Calculated properties

Calculations on orthorhombic RhPt₃Al₂ (Pmc2₁) with r2SCAN yield an elastic stiffness C44 of 62.8 GPa, an elastic stiffness C55 of 85.2 GPa and an elastic stiffness C66 of 72.0 GPa.